DFT results

| Crystal | Space group | Theory | Volume [Å³/atom] |
|---|---|---|---|
| tetragonal Zr-In compound ZrIn2 | #141 | DFT (r2SCAN) | 22.1 |
| monoclinic titanium diphosphide (TiP2) | #12 | DFT (PBEsol) | 15.0 |